First-principles data

At the HSE06 level, an Ag atom occupying a Pd lattice site (Ag_Pd) in tetragonal CaPd2Zn2 (P4/mbm, No. 127) (1/12 substitution) shows a substitution energy of 1.47 eV.